First-principles data

Q: What does r²SCAN+rVV10 give for Mg3Nb6O11 (space group P-3m1, no. 164)?
A: The calculated widest gap near the Fermi level is 0.492 eV and the calculated gap between filled and empty levels is 0.492 eV.